Simulation summary

compound & space group & system & method & mean absorption of a small sphere in water from 400 to 700 nm [μm² per μm³] & mean absorption of a small sphere in water from 700 to 1350 nm [μm² per μm³] & mean ε2 of the transitions between bands from 800 to 2500 nm \\
\hline
In$_9$Ni$_2$K & P6/mmm & wavelength: 633, thickness: 10 & DFT (PBEsol) & 12.1 & 2.9 & 61.0 \\
SrPd2Be2 & I4/mmm & wavelength: 633, thickness: 10 & DFT (PBEsol) & 28.4 & 4.6 & 42.3 \\
PdTe$_3$Se$_2$ & P-3m1 & wavelength: 633, thickness: 10 & r2SCAN meta-GGA & 9.7 & 2.0 & 85.8 \\
IrNiLu$_2$ & Fm-3m & wavelength: 633, thickness: 10 & DFT (PBEsol) & 20.1 & 6.9 & 31.3 \\
Ru$_2$TiMg$_2$ & I4/mmm & wavelength: 633, thickness: 10 & DFT (PBEsol) & 13.2 & 6.2 & 38.0 \\
SnPtLi$_2$ & F-43m & wavelength: 633, thickness: 10 & DFT (PBEsol) & 44.2 & 1.9 & 16.3 \\
NiCaSr$_2$Si & P-6m2 & wavelength: 633, thickness: 10 & DFT (PBEsol) & 48.6 & 9.7 & 27.8 \\
TiZr$_4$Te$_4$ & I4/m & wavelength: 633, thickness: 10 & r2SCAN meta-GGA & 19.3 & 7.0 & 32.5 \\